Computed values

Crystal & Space group & Case & Method & Remark & Result \\
\hline
ordered Hf$_{0.5}$Zr$_{0.5}$O$_{2}$ & Pc, No. 7 & defect pair of La replacing Zr and Sr replacing Hf, polar orthorhombic phase, Hf and Zr in alternate (001) planes, charge -1, atom: Sr with 7 O at 2.31 to 2.50 Å, part of the defect & r2SCAN ΔSCF & such values missed their lab check, which had only other elements & core-level Sr 3d binding-energy shift (relative to Sr on Hf's site at charge -2) 0.65 eV; initial-state part of the Sr 3d shift (relative to Sr on Hf's site at charge -2) 0.66 eV; final-state (screening) part of the Sr 3d shift (relative to Sr on Hf's site at charge -2) -0.01 eV \\
Cr_1 on Ag(100) & - & - & transition-state theory on r2SCAN+rVV10 & this method missed its lab check on barriers & rate per path of hopping in the easiest direction (25 °C) 87000 s⁻¹; rate per path of hopping in the easiest direction (100 °C) 2.9e+06 s⁻¹; rate per path of hopping in the easiest direction (250 °C) 1.6e+08 s⁻¹; rate per path of hopping in the easiest direction (400 °C) 1.5e+09 s⁻¹ \\
4H-SiC(0001), with one H on each top Si atom & - & etch step (*C)3Si• + CHF3(g) → (*C)3SiF + CHF2(g) (the dangling bond taking F from CHF3), 0.98 nm² cell & transition-state theory on r2SCAN+rVV10 & this method missed its lab check on barriers; on the hexagonally stacked one of this polytype's two terraces; semilocal DFT tends to lower or remove radicals' barriers & log10 of the rate of crossing the barrier in s⁻¹ (from the gas at 1 Torr, per free site, 25 °C) -11.4; log10 of the rate of crossing the barrier in s⁻¹ (from the gas at 1 Torr, per free site, 250 °C) -5.3; log10 of the rate of crossing the barrier in s⁻¹ (from the gas at 1 Torr, per free site, 600 °C) -1.8; log10 of the rate constant of crossing the barrier in s⁻¹ (from the adsorbed state, 25 °C) -3.2 \\
gaseous NbFCl3 & - & name: trichlorofluoroniobium & binary-encounter-Bethe (BEB) theory on G0W0 levels//ωB97X-D3(BJ) & not checked against measurements & total electron-impact ionization cross section at 10 eV 0.130 Å²; total electron-impact ionization cross section at 12 eV 0.282 Å²; total electron-impact ionization cross section at 15 eV 1.92 Å²; total electron-impact ionization cross section at 20 eV 5.63 Å²; total electron-impact ionization cross section at 30 eV 10.6 Å²; total electron-impact ionization cross section at 50 eV 14.6 Å² \\
zinc-blende ZnS & F$\bar{4}$3m, No. 216 & Sc replacing Zn & HSE06 hybrid DFT & a further charge may be stable; this method missed its lab check & highest stable charge 1 e; lowest stable charge 0.00 e \\
protolysis SiH$_{3}$N(CH$_{3}$)$_{2}$ + CH$_{3}$CH$_{2}$OH → SiH$_{2}$(N(CH$_{3}$)$_{2}$)(OCH$_{2}$CH$_{3}$) + H$_{2}$ (gas phase) & - & - & r2SCAN-D4//ωB97X-D3(BJ) & the same calculation in ωB97M-V missed its lab check on activation energies & activation enthalpy at 298 K (from separated reactants, singlet path) 92.7 kJ/mol \\
TMS-functionalized α-cristobalite SiO$_{2}$(101) with 2.4 O-TMS and 2.4 OH per nm² & - & N atom (in a molecule with no bond to the surface; bonded to 2 H and N; accepting an H bond from O) of intact adsorbed N2H4, adsorbed at a surface density of 0.61 × 10¹⁴ per cm² & r2SCAN ΔSCF on r2SCAN+rVV10 geometries & its lab check passed, but had no case like this; one of several forms of this termination & core-level N 1s binding energy (from the vacuum level of the adsorbate-free surface, calibrated to one measured line) 405.00 eV \\
reaction RhCl3* + Si* → RhCl2* + SiCl* on Si-terminated MnP-type RhSi(011) (axes b < a < c) precovered with 12.6 Si per nm² & - & 1.58 nm² surface supercell & optB88-vdW//rev-vdW-DF2 & the same calculation in rev-vdW-DF2 missed its lab check on clean surfaces' barriers; the barrier may be too high, as the path starts above the reactants' lowest state; the surface itself rearranges; the layer rearranges into a higher form than its reference, and a lower one may exist; the search may have missed a lower arrangement of the layer; the clean surface's value is doubtful; further bonds break past the saddle & energy of the transition state less that on the clean surface, both relative to the gas 1.23 eV \\
Pt(111)-(2×2) with 0.25 ML of O in fcc sites & - & surface Pt atom (bonded to O and 9 Pt, and to C of the adsorbate; 0.8 Å below the adsorbate-free surface's top heavy atom) beside the adsorbed product of the step RuCp2 → Ru(C5H5)* + C5H5*, adsorbed at a surface density of 0.94 × 10¹⁴ per cm² & r2SCAN on r2SCAN+rVV10 geometries & the program warned about the relaxation's electronic state; the product may have lower forms & Bader charge of Pt (ground state) 0.29 e; Bader charge of Pt (with the core hole, counting its charge) 0.30 e \\
amorphous Ta2O5 & - & one triplet O2 molecule, at one cell's bottleneck, centred 2.19 Å from the nearest atom of the undisturbed glass, closest contact O to O 2.29 Å, at the transition state & r2SCAN+rVV10 & a learned potential made the glass; bonds of the glass change; the search can miss sites where the gas takes an electron or reacts; the gas only turns or shifts at the saddle; the top is approximate, as no saddle converged & harmonic wavenumber of the guest with the glass held still (highest mode) 1590 cm-1; harmonic wavenumber of the guest with the glass held still (2nd highest mode) 350 cm-1; harmonic wavenumber of the guest with the glass held still (3rd highest mode) 200 cm-1; harmonic wavenumber of the guest with the glass held still (4th highest mode) 180 cm-1; harmonic wavenumber of the guest with the glass held still (5th highest mode) 150 cm-1 \\
P6₃mc phase of ZnO with 2.08% of its zinc atoms replaced by cerium (8.8×10²⁰ cm⁻³) & - & neutral-dopant supercell, cell held at the pristine r2SCAN lattice, mirror-only site symmetry, spin-orbit coupling omitted & r2SCAN meta-GGA & not checked against measurements; another form is close in energy, and other methods may prefer it; the relaxation didn't fully converge & magnetic moment per dopant 0.93 μB; magnetic moment on Ce 0.81 μB; magnetic moment on Ce's neighbors -0.03 μB \\
NH$_{2}$- and NH-covered beta-phase Si$_{3}$N$_{4}$(0001) (6.0 and 6.0 per nm², respectively) & - & C atom (in C4H10O2Sb; bonded to 3 H and C; one of 2 alike) of the adsorbed product of the step N-H* + Sb(OEt)3 → N-Sb(OEt)2* + EtOH, adsorbed at a surface density of 0.67 × 10¹⁴ per cm² & HSE06 ΔSCF on r2SCAN+rVV10 geometries & its lab check passed, but had no case like this; the product may have lower forms; less sure, as electrons probably drifted into a level that the hole pulls down & core-level C 1s binding energy (from the vacuum level of the adsorbate-free surface, calibrated to one measured line) 289.13 eV \\